DFT results

Hf₂SSe₃ [P3m1], -1% biaxial strain in the (0001) plane by rev-vdW-DF2 => energy relative to the unstrained cell 2.332 meV/atom, mean in-plane stress, positive in tension -1.506 GPa
D019 WCo₃ [P6₃/mmc], +2.4% biaxial strain in the (0001) plane, other dimensions held by MS-PBEl => density of states within about 0.2 eV of the Fermi level 0.663 states/eV per atom, spin polarisation near the Fermi level 17.92 %, largest spin moment on one atom 0.595 μB
Ag₂MgSiO₄ [I4̄], at 4 GPa by optB88-vdW (remark: doubtful) => hole mass (harmonic mean over directions) 2.407 m_e
ScPd₂Li [Fm3̄m], on the lattice of ScPd2Pb by AM05 => reflectance at 589 nm 47.63 %, refractive index at 589 nm 2.358, extinction coefficient at 589 nm 2.595, refractive index at 193 nm 0.647, extinction coefficient at 193 nm 1.585
CaS2 [Pa-3] by r²SCAN+D3(BJ) => density 2.404 g/cm³, mean distance to the nearest neighbour 2.338 Å, lattice constant a 6.603 Å, shortest distance from Ca to another atom 2.829 Å
Cu₂HgTiS₄ [I4̄2m] by DFT (r2SCAN) => volume 20.2 Å³/atom
C5H4O3 [P21/c], at 8 GPa by HSE06+D3 => electron effective mass 2.03 m_e
HfNi₂Si₂ [I4/mmm], +1% uniaxial strain along [110] by TPSS => density of states within about 0.2 eV of the Fermi level 0.504 states/eV per atom
Rb₂MgGeS₄ [I4̄2m] by DFT (PBEsol) => lowest optical phonon at the zone centre (negative if imaginary) 59.45 cm⁻¹, mean electronic relative permittivity 4.375, long-wavelength refractive index (mean over directions) 2.092, birefringence (extraordinary less ordinary index) 0.122
HfNiGa [P6̄2m], +3% biaxial strain in the (0001) plane, other dimensions held by DFT (r2SCAN) => mean distance to the nearest neighbour 2.603 Å, shortest distance from Ni to its first shell of neighbours 2.498 Å, longest distance from Ni to its first shell of neighbours 2.807 Å
Sr₂Ni₄Mg₃Zn₃ [P2/m] by DFT (r2SCAN) => density of states within about 0.4 eV of the Fermi level 0.499 states/eV per atom, energy relative to the Cmmm order -21.65 meV/atom
TaRu₄ [I4/m] by SOGGA11 => density of states within about 0.2 eV of the Fermi level 0.958 states/eV per atom
Sc2GeO5 [C2/c], -2% uniaxial strain along [010] by hybrid DFT (HSE06) (remark: doubtful) => hole mass (harmonic mean over directions) 2.875 m_e
FeCl2F6 [R-3], at 1.5 GPa by rev-vdW-DF2 => volume 14.0 Å³/atom
In₃GaP₃As [Cm], on the lattice of In3GaP3Sb by DFT (r2SCAN) => mean distance to the nearest neighbour 2.525 Å, mean distance from the As site to its 4 nearest neighbours 2.642 Å
Hg₅S₃Se₂ [Cm], +2.4% uniaxial strain along [010], other dimensions held by vdW-DF-C09 => energy relative to the unstrained cell 3.770 meV/atom, uniaxial stress, positive in tension 1.793 GPa
In₃S₄ [Cmmm] by DFT (PBEsol) => density of states within about 0.2 eV of the Fermi level 0.135 states/eV per atom, shear modulus (Hill average) 34.18 GPa, Young's modulus (Hill average) 85.80 GPa, Poisson's ratio (Hill average) 0.255, longitudinal speed of sound in a polycrystal 4.547 km/s, transverse speed of sound in a polycrystal 2.607 km/s
Pd₆Cu₂B [Fm3̄m] by DFT (r2SCAN) (remark: doubtful: two programs disagree under PBEsol) => refractive index at 193 nm 1.449
U3As4 [I-43d] by PET-OMat-S (machine-learned potential) => volume 21.9 Å³/atom
Ta₄Mo₃Ir [Pmmm], +1.6% biaxial strain in the (001) plane by r²SCAN+SOC => volume 16.7 Å³/atom
Y2CoIn8 [P4/mmm], on the lattice of Sc2CoIn8 by DFT (r2SCAN) => bulk modulus 92 GPa
TaTi [P4/nmm] by hybrid DFT (HSE06) => density of states within about 0.2 eV of the Fermi level 1.331 states/eV per atom, mean Fermi velocity 4.522 10⁵ m/s
K₆ZnCdH₁₀ [I4̄2m], -1% biaxial strain in the (001) plane by DFT (PBEsol) => hole mass (harmonic mean over directions) 1.826 m_e, energy relative to the unstrained cell 0.431 meV/atom, mean in-plane stress, positive in tension -0.302 GPa
Mn₇Pd₉ [I4/mmm], -1.2% biaxial strain in the (110) plane by DFT (PBEsol) (remark: not the ground state) => density of states within about 0.4 eV of the Fermi level 0.492 states/eV per atom, spin polarisation near the Fermi level -19.73 %, largest spin moment on one atom 3.882 μB, energy relative to the unstrained cell 3.208 meV/atom, mean in-plane stress, positive in tension -2.793 GPa
SnZrVTe₆ [Cm] by hybrid DFT (HSE06) => density of states within about 0.2 eV of the Fermi level 0.372 states/eV per atom, spin polarisation near the Fermi level 9.27 %, largest spin moment on one atom 2.038 μB
Mo2Se3Te [P-1], P-1 order with 46% unlike pairs by BEEF-vdW => density of states within about 0.4 eV of the Fermi level 0.310 states/eV per atom
Ag₂CdSnSTe₃ [Cc] by DFT-LDA (remark: doubtful: it includes the strain energy of another functional's geometry) => formation energy -0.16 eV/atom
TaTi₂Se₆ [C2/m], -3.6% biaxial strain in the (001) plane by optB88-vdW => density of states within about 0.2 eV of the Fermi level 0.442 states/eV per atom
AuRh7 [Fm-3m] by hybrid DFT (HSE06) => volume 14.0 Å³/atom
CeZnCd [P6₃/mmc], on the lattice of CeZnIn by hybrid DFT (HSE06) => density of states within about 0.2 eV of the Fermi level 0.707 states/eV per atom, spin polarisation near the Fermi level 41.10 %, largest spin moment on one atom 1.083 μB
SrAu₂Ga₂ [P4/nmm] by DFT (r2SCAN) => volume 21.4 Å³/atom
InAl₄AsSb₄ [Imm2] by PET-OMAD-S (machine-learned potential) => bulk modulus 51 GPa